DFT results

The Si vacancy complexed with the C vacancy in 4H-SiC (4H polytype, charge 0, spin 1, on the hexagonal site of Si and the quasi-cubic site of C, about Cs symmetry, nucleus: C with 3 Si at 1.83 Å, with the most spin, mean of 3 alike) was studied in PBEsol on HSE06 geometries (remark: the ground state is unsure), where its carbon-13 contact hyperfine coupling equals 54.9 MHz, its ¹³C anisotropic hyperfine parameter b (A∥ = a + 2b) equals 20.0 MHz and its Voronoi spin population of the atom equals 0.476 electrons. a single Cu adatom on Al(111) was studied in transition-state theory on PBEsol with r2SCAN+rVV10's prefactor (remark: the same calculation in r2SCAN+rVV10 missed its lab check on barriers; only a scale, as the barrier is under 3 kT), where its k_hop per path along the easiest direction (T = 25 °C) equals 1.3e+12 s⁻¹, its k_hop per path along the easiest direction (T = 100 °C) equals 1.5e+12 s⁻¹, its k_hop per path along the easiest direction (T = 250 °C) equals 1.7e+12 s⁻¹ and its k_hop per path along the easiest direction (T = 400 °C) equals 1.9e+12 s⁻¹. fcc Rh Σ5 (310)[001] symmetric tilt grain boundary with Ti segregant (replacing Rh, 1.09 solute atoms per nm²) was studied in r2SCAN + Landauer transport (remark: this method missed its lab check on pure metals' clean boundaries; may not be converged), where its solute contribution to the specific grain boundary resistance equals 0.036 fΩ m², its resistance-area product equals 0.561 fΩ m², its average reflection probability R equals 57.0 % and its Landauer conductance per unit area equals 1.017 ×10¹⁵ S/m². the isolated neutral N–Al diatomic system (lowest electronic state obtained, classical binary collision, repulsive part of the potential only, nitrogen on aluminum at rest, incident energy in the lab frame) was studied in scalar-relativistic r2SCAN (remark: not checked against measurements), where its nuclear stopping cross-section S_n(E) at E = 152 eV equals 126 eV Å², its nuclear stopping cross-section S_n(E) at E = 456 eV equals 189 eV Å², its nuclear stopping cross-section S_n(E) at E = 1519 eV equals 267 eV Å² and its nuclear stopping cross-section S_n(E) at E = 4557 eV equals 298 eV Å². Within scalar-relativistic r2SCAN, the isolated neutral N–P diatomic system (lowest unrestricted SCF solution located) is found to have a net number of unpaired electrons at 0.8 Å of 0.00, a net number of unpaired electrons at 0.9 Å of 0.00, a net number of unpaired electrons at 1 Å of 0.00, a net number of unpaired electrons at 1.1 Å of 0.00, a net number of unpaired electrons at 1.2 Å of 0.00 and a net number of unpaired electrons at 1.3 Å of 0.00. Within transition-state theory on ωB97M-V//r2SCAN+rVV10, the reaction Ru(tmm)(CO)3 → Ru(tmm)(CO)2* + CO (Ru(tmm)(CO)3 = tricarbonyl(trimethylenemethane)ruthenium) at a full inhibitor layer of (dimethylamino)trimethylsilane (bound by SiMe3(NMe2) + H* → SiC3H9* + C2H7N; 3.0 per nm²), less one molecule per cell, on hydroxylated monoclinic ZrO2(-111) with 4.5 bridging OH nm⁻² (1.33 nm² supercell, gas pressure 10 Pa) (remark: not checked against measurements; an unconfirmed saddle; with estimated vibrations) is found to have an Arrhenius activation energy at 250 °C, relative to the adsorbed state of 1.76 eV, a base-10 logarithm of the unimolecular rate constant from the adsorbed state in s⁻¹ at 250 °C of -4.2, a common logarithm of the rate coefficient for the reverse process (per second) at 250 °C of 9.8 and a log10 of the reactive sticking probability at 250 °C of -13.5. Within ωB97M-V//ωB97X-D3(BJ), gaseous YCp2⁻ (singlet, anion of: bis(cyclopentadienyl)yttrium) (remark: spin-contaminated) is found to have a singlet-to-triplet electronic energy change of 0.22 eV. Within BEEF-vdW on rescaled rev-vdW-DF2 geometries, a single C-for-Ni substitution 1.4 Å under the terminating Al plane of NiAl(100) (relaxed C position: off-site) (remark: the same calculation in rev-vdW-DF2 missed its lab check on pure metals; reference state: run without spin, though it may be magnetic) is found to have an E_seg (vs. equivalent site 4.3 Å deep, negative when this site is preferred) of -2.56 eV. the aqueous conversion of [Ge(HO2)(OH)3(H2O)] (trigonal bipyramidal, singlet, ligand bound by 1 O, protonated at O) to [Ge(HO2)(OH)3] (tetrahedral, singlet, ligand bound by 1 O, protonated at O) (balanced by liquid water; ligand, in any protonation state: peroxide) was studied in ωB97M-V/SMD//B3LYP-D4 with no outer waters (remark: not checked against measurements), where its standard Gibbs energy difference (products − reactants) at 25 °C equals -17.3 kJ mol⁻¹. Pca2₁ ZrO2 with 12.5% Gd on cation sites, compensated by vacancies on 3.12% of O sites ((111) film, 0% biaxial strain, Zr28Gd4O62 SQS cell, single domain, axis 1 = long axis, axis 3 ∥ P (fluorite reference)) was studied in r2SCAN+rVV10 (remark: not checked against measurements; a more distorted form of the stress-free polar phase is lower), where its elastic constant C11 equals 330 GPa, its elastic constant C22 equals 360 GPa, its elastic constant C33 equals 373 GPa, its elastic constant C23 equals 133 GPa, its elastic constant C13 equals 118 GPa and its elastic constant C12 equals 140 GPa. The band of the umbrella of SnH3 bonded to Si (one mode per cell) at the reacting site after the step SnH4(g) → SnH3* + H* (at the two atoms of one dimer (bare Si and bare Si)) on clean (2 × 1) Si(001) surface (2.4 nm² supercell) was studied in PBEsol (remark: the product may have lower forms), where its ω_harm equals 616 cm⁻¹. A Zn atom (bonded to 5 O at 1.95 to 2.24 Å) in amorphous indium zinc oxide with an atomic In:Zn ratio of 1:5 (pristine, quenched model 2) was studied in HSE06 on r2SCAN geometries (remark: such values missed their lab check; a learned potential made the glass), where its ⁶⁷Zn C_Q equals -18.8 MHz. the isolated neutral N–Ir diatomic system (lowest state found, E(AB) − E(A) − E(B)) was studied in scalar-relativistic Hartree-Fock (remark: not checked against measurements), where its pair potential V(r) at r = 0.2 Å equals 8443.8 eV, its pair potential V(r) at r = 0.25 Å equals 5191.7 eV, its pair potential V(r) at r = 0.3 Å equals 3384.4 eV, its pair potential V(r) at r = 0.35 Å equals 2267.6 eV, its pair potential V(r) at r = 0.4 Å equals 1566.4 eV and its pair potential V(r) at r = 0.45 Å equals 1115.8 eV. Within BEEF-vdW on rescaled rev-vdW-DF2 geometries, W-doped Ta(110) (one substitutional W in the topmost layer) (remark: the same calculation in rev-vdW-DF2 missed its lab check on pure metals) is found to have a substitution energy of W for Ta relative to bulk W and bulk Ta of 0.17 eV and an E_seg (vs. equivalent site 4.6 Å deep, negative when this site is preferred) of 0.37 eV. gaseous Y(iPr-fmd)2 (name: bis(N,N'-diisopropylformamidinato)yttrium) was studied in PBE0-D3(BJ)//ωB97X-D3(BJ) (remark: not checked against measurements), where its first vertical ionization energy equals 4.42 eV and its adiabatic IP equals 3.96 eV. Within r²SCAN, an O atom (bonded to 3 In; to 4 In without the defect; 3.26 Å from the defect) at an O vacancy (charge 0; the missing O was bonded to 3 In; nearest metals In at 1.3 Å, In at 2.2 Å, In at 3.0 Å, Zn at 3.3 Å and In at 3.3 Å) in amorphous indium gallium zinc oxide with an atomic ratio of In:Ga:Zn = 5:1:6 (remark: such values missed their lab check; a learned potential made the glass; includes a lasting rearrangement of the glass) is found to have a ¹⁷O quadrupole coupling constant (C_Q) of 5.64 MHz and an electric field gradient asymmetry parameter of 0.19. A surface Ru atom (bonded to 6 Al and 4 Ru, and to W and Cl of the adsorbate; 0.2 Å above the adsorbate-free surface's top heavy atom; one of 2 alike) beside reacted WCl6 (split into Cl4W (on Al and Ru) and 2 × Cl (on Al and Ru)) on bare RuAl(110) (coverage 1.00 per nm²) was studied in r2SCAN+rVV10 (remark: other products may be lower), where its shortest Ru–Al bond equals 2.61 Å, its distance from Ru to its farthest bonded Al neighbor equals 2.72 Å, its minimum Ru–Ru bond length equals 2.78 Å, its largest bonded Ru–Ru distance equals 3.09 Å, its length of the Ru-W bond to the adsorbed species equals 2.40 Å and its length of the Ru-Cl bond to the adsorbed species equals 2.52 Å. One He atom in amorphous hydrogenated silicon carbide (a-SiC:H) containing 42 at.% hydrogen (Si40C44H60 model) (saddle-point configuration at the bottleneck of a single glass model, ring made of 9 Si and 9 C, centered 1.66 Å from the nearest atom of the undeformed glass, closest gas–glass pair He–H at 1.94 Å) was studied in r2SCAN+rVV10 (remark: the glass is a bond-switching model), where its net Bader charge of the helium atom equals -0.04 e, its Δr_max of the host atoms equals 0.40 Å and its E_strain (glass) equals 0.12 eV. The reaction Mo(NtBu)2(NMe2)2 → Mo(NtBu)2(NMe2)* + NMe2* (Mo(NtBu)2(NMe2)2 = bis(tert-butylimido)bis(dimethylamido)molybdenum) at a full inhibitor layer of butanethiol (bound by BuSH → C4H9S* + ½ H2; 5.9 per nm²) on pristine Mo(110) (1.54 nm² supercell, gas pressure 10 Pa) was studied in transition-state theory on optB88-vdW//r2SCAN+rVV10 (remark: not checked against measurements; a surface atom is drawn up, over an unknown barrier; from a constrained structure, not a true saddle; its electronic state is in doubt; the final products' energy is unknown; the top may be a constrained point on the way into the layer; with estimated vibrations), where its base-10 logarithm of the per-site net rate in s⁻¹ at 150 °C, assuming no competing reactions equals -87.6, its base-10 logarithm of the per-site net rate in s⁻¹ at 250 °C, assuming no competing reactions equals -72.1 and its base-10 logarithm of the per-site net rate in s⁻¹ at 350 °C, assuming no competing reactions equals -61.5. Within r²SCAN, an O atom (bonded to 2 In and 2 Zn; 2.63 Å from the defect) at an O vacancy holding one H (charge +1; as H on metal; the missing O was bonded to 1 In and 3 Zn; nearest metals Zn at 1.9 Å, In at 2.1 Å, Zn at 2.3 Å, Zn at 2.8 Å and Zn at 3.2 Å) in amorphous indium zinc oxide with an atomic In:Zn ratio of 1:3 (remark: not checked against measurements; a learned potential made the glass; without the cell's charged background, about 0.2 eV higher per unit of positive charge; with the core hole its sign may differ) is found to have an initial-state O 1s core-level binding energy shift relative to the O average in the defect-free film of -0.01 eV and an initial-state ΔBE(O 1s) vs. the same atom without the defect of -0.07 eV. the reaction Si3H8* → SiH3SiH2* + SiH3* on Ni/Si-terminated NiSi(111) was studied in r2SCAN+rVV10//rev-vdW-DF2 (remark: the same calculation in rev-vdW-DF2 missed its lab check), where its energy barrier for the surface reaction from the adsorbed initial state equals 0.39 eV and its apparent activation barrier, referenced to the gas-phase reactant equals -0.25 eV. Within transition-state theory on rev-vdW-DF2 on r2SCAN+rVV10 geometries, a single NH3 molecule on freestanding graphene with a pore formed by removing one six-carbon ring and capping each of the 6 edge atoms with one H (remark: not checked against measurements; rough, by a factor of ten or more; no tunnelling) is found to have a log₁₀ of the per-pore translocation rate in s⁻¹ from gas at 25 °C and 1 bar of -26.8 and a log₁₀ of the per-pore translocation rate in s⁻¹ from gas at 400 °C and 1 bar of -9.3. Within rev-vdW-DF2//r2SCAN+rVV10, a full inhibitor layer of CF3COOH (bound by CF3COOH + OH* → C2O2F3* + H2O) on amorphous HfO2 surface with an OH density of 6.7 nm⁻² (4.2 molecules per nm² in a 1.19 nm² surface cell) (remark: r2SCAN+rVV10 missed its lab check on layers' densities and losses; one patch of a glass that a learned potential made) is found to have an average ΔE of reaction per molecule of -0.53 eV and a ΔE for re-adding the most weakly bound molecule to the layer of -0.02 eV. Within LAK on r2SCAN geometries, heavily Al-doped Si3Ge (P-4m2) with 6.25% substitution on the Ge sublattice (7.5×10²⁰ cm⁻³) (neutral dopants arranged periodically in an ordered alloy, fixed undoped r2SCAN cell, without spin-orbit interaction) (remark: the same calculation in HSE06 missed its lab check) is found to have an optical (conductivity) effective mass of holes in the c direction (undoped host, RBA, same carrier density) of 0.359 mₑ and an optical effective mass perpendicular to the c axis of the undoped host in the rigid-band approximation at the same hole concentration of 0.358 mₑ. Within PBE0-D3(BJ)//ωB97X-D3(BJ), gas-phase negative ion formation via e⁻ + RuO2Br → RuO2 + Br⁻ (remark: not checked against measurements) is found to have a thermochemical reaction threshold ΔE(0 K) of -0.39 eV. Within ωB97M-V//ωB97X-D3(BJ), the gas-phase dissociation AlH2(OMe)⁻ → AlH2⁻ + OCH3 (remark: not checked against measurements) is found to have an energy change on dissociation at 0 K of 3.85 eV. Within ωB97X-D3(BJ), the gas-phase oxidative addition Rh(C2H4)(acac) + HCl → RhH(C2H4)(acac)Cl (acac: acetylacetonate) is found to have a first reactant's Hirshfeld charge on rhodium of 0.33 e, a Cl–H bond length (reacting bond, second reactant) of 1.28 Å, a MBO(Cl–H) for the reacting bond in the second reactant of 0.99 and a q_Hirshfeld(Cl) in reactant 2 of -0.13 e. the gas-phase dissociation Rh(NH2)(chd) → Rh(NH2) + chd (chd: 1,3-cyclohexadiene) was studied in B2GP-PLYP-D3(BJ)//ωB97X-D3(BJ) (remark: not checked against measurements), where its ΔE_diss(0 K) equals 3.45 eV. Within r²SCAN, vacant O site near the boundary between non-crystalline ZrO2 and non-crystalline Al2O3 (d = 4.2 Å from interface 2 into a-Al2O3, local coordination 3 × Al) (remark: one site in one model; includes a wider rearrangement of the stack; a lower structure may be missing; the same calculation in HSE06 missed its lab check) is found to have an effective correlation energy U for defect charge q = +1 of -1.69 eV. the reaction Ta(CH3C(CH2)(CH3)N)(N(CH3)2)3* → Ta(N(CH3)2)3* + CH3C(CH2)(CH3)N* on Si-terminated TaSi2(10-12) was studied in r2SCAN+rVV10//rev-vdW-DF2 (remark: the same calculation in rev-vdW-DF2 missed its lab check; the barrier may be far too high, as the path may not begin at the reactant's lowest pose), where its energy barrier for the surface reaction from the adsorbed initial state equals 2.21 eV. Within DD-PBE0, fluorine incorporated in place of oxygen in an amorphous InGaZnO4 network quenched at 270 kelvin per picosecond (O site, first shell in the undefected cell: 2 Ga at 1.90, 2.04 Å + 2 In at 2.12, 2.30 Å) (remark: a learned potential made the glass; not checked against measurements; one site in one model) is found to have an E_c − ε(+1/-1) of -0.53 eV. Within HSE06 (relaxed in HSE06), interstitial H in amorphous In-Ga-Zn-O with an In:Ga:Zn atomic ratio of 2:3:1 (174-atom supercell, sample 5, E_F at the CBM, referenced to ½H2) (remark: a learned potential made the glass; not checked against measurements; includes a lasting rearrangement of the glass) is found to have a most-stable-site formation energy (charge -1, OH plus two adjacent trapped electrons) of 0.29 eV.